First-principles data

Within LDA+U, the iron nitride FeN (space group No. 139) is found to have an average DOS within approximately ±0.4 eV of the Fermi level of 0.459 states/eV per atom and a largest local spin magnetic moment μ_spin of 3.839 μ_B.

Within r2SCAN meta-GGA, Ti4Ir2Si3Ge (space group No. 38) is found to have an average DOS within approximately ±0.4 eV of the Fermi level of 0.488 states/eV per atom.

Within GAM, Co9ZnGa2 intermetallic (space group No. 123) is found to have an average DOS within approximately ±0.4 eV of the Fermi level of 1.518 states/eV per atom, a spin polarisation in the vicinity of the Fermi level of -79.89 % and a largest local spin magnetic moment μ_spin of 1.747 μ_B.

Within r2SCAN meta-GGA, V3Pd7 intermetallic (space group No. 12) ((010)-layered antiferromagnetic order) is found to have an average DOS within approximately ±0.4 eV of the Fermi level of 0.910 states/eV per atom, a largest local spin magnetic moment μ_spin of 1.733 μ_B and a total energy referenced to the ferromagnetically initialised calculation of -3.12 meV per V atom.